Y4RhAl [F-43m], Au on the Rh site (Au_Rh), 1 in 4; DFT-HSE06; density of states within about 0.4 eV of the Fermi energy: 0.653 states/eV per atom
TaVMo [Imma]; BLYP (remark: doubtful: it includes the strain energy of another functional's geometry); formation energy: -0.09 eV per atom
Ag2MnCr2S6 [C2/m]; PET-OMat-S (machine-learned potential); shear modulus (VRH average): 18.08 GPa; Young's modulus E in the Hill approximation: 47.60 GPa; isotropic Poisson ratio (VRH): 0.316; speed of sound (longitudinal, polycrystalline): 4.034 km/s; transverse sound velocity vt of the polycrystalline aggregate: 2.091 km/s; Debye temperature derived from elastic moduli: 253.8 K
Ir7In [Fm-3m], neutral In monovacancy (V_In), 32-atom cell; DFT-PBEsol (remark: doubtful); density of states within about 0.4 eV of the Fermi energy: 0.861 states/eV per atom
(110)-oriented Ca3AgIn2 surface [P4/mmm], 10.5 Å film; DFT-HSE06 (remark: doubtful: it includes the strain energy of another functional's geometry); surface energy: 0.58 J m-2
SrZn2As2, slab model of the (100) surface, about 8 Å thick (on the ordered crystal's own axes), with Bi for the outermost As; DFT-r2SCAN; electron work function: 3.64 eV
MgPd4Sn2 [R-3m], Ni on the Pd site (Ni_Pd) (5-fold site), 1 in 16; DFT-HSE06 (remark: doubtful: it includes the strain energy of another functional's geometry); energy of substitution: 1.14 eV
Sr2MgPt2Sn3 [Cm], (010) surface, 4.4 Å film; DFT-PBEsol; density of states within about 0.2 eV of the Fermi energy: 0.573 states/eV per atom
Pt7Cu2 [P-31m]; HSEsol; theoretical band gap Eg: 0.00 eV
Cd3PI3 [Pm]; DFT-HSE06; theoretical widest gap in the density of states around EF: 2.197 eV; theoretical E_LUMO − E_HOMO: 2.197 eV
magnesium diiodide (MgI2) [R-3m], freestanding sheet, 3 layers; optB86b-vdW; E_vac − E_CBM: 2.94 eV
(001)-oriented Fe5Al6 surface [Immm], 5.9 Å film; HISS; density of states within about 0.2 eV of the Fermi energy: 0.233 states/eV per atom; spin polarization near EF: -16.96 %; maximum spin magnetic moment on a single atom: 2.825 Bohr magnetons